Calculated properties

compound & case & theory & remark & intrinsic coercive field from the path's steepest slope (forward) [MV/cm] & intrinsic coercive field from the path's steepest slope (backward) [MV/cm] \\
\hline
polar orthorhombic (Pca21) ZrO2 with uncompensated vacancies on 1.56% of the O sites & (111) film at +2% biaxial strain, Zr32O63 cell, uniform polarization reversal with oxygen crossing the cation planes, through Pbcm & PBEsol & the same calculation in r2SCAN+rVV10 missed its lab check; real films switch at far lower fields & 14.6 & 14.7 \\